DFT results

When CaCu₂O₄Ti (No. 13) is calculated with hybrid DFT (HSE06), the calculated minimum direct band gap is 2.90 eV.
We ran hybrid DFT (HSE06) on NaSbO₃·H₂O (No. 12) and found that its calculated minimum direct band gap is 4.97 eV.
Experimentally, Si0.5Ge0.5 (alloy, amorphous) has an optical gap of 1.45 eV (film, hydrogenated a-Si,Ge:H, about 50 at.% Ge, glow discharge, Tauc plot). When GeSi (No. 4) is calculated with hybrid DFT (HSE06), the calculated minimum direct band gap is 1.12 eV and the calculated E_g (with SOC) is 0.94 eV.
We ran hybrid DFT (HSE06) on HfMgO₁₂W₃ (No. 198) and found that its calculated minimum direct band gap is 5.71 eV.